Computed values

Mg replacing Si (Mg_Si) in 4H-carborundum in P6_3mc, no. 186 (4H polytype, charge 0, spin 1, on the quasi-cubic site of Si, about Cs symmetry, nucleus: C with 4 Si at 1.88 to 1.90 Å, 5.47 Å from the atom with the most spin, mean of 2 alike) was studied in DD-PBE0 on HSE06 geometries, where its isotropic HFCC for ¹³C equals 3.83 MHz, its axial component b of the carbon-13 hyperfine tensor (A∥ = a + 2b) equals 4.55 MHz and its atomic spin population (Voronoi partitioning) equals 0.081 electrons.